Simulation summary

When V_In near the interface of Al2O3 with cation-terminated In0.5Ga0.5As(001) (3.3 Å into the In0.5Ga0.5As from interface 2, the lower cation-terminated (001) face of In0.5Ga0.5As against Al2O3, at a site bonded to 4 As) is calculated with hybrid DFT (HSE06) (remark: one site in one model; the defect moves or rebonds away from this site; this method missed its lab check), the isotropic hyperfine coupling constant A_iso of the 75As nucleus with the most spin density, charge state 0 is 90.6 MHz.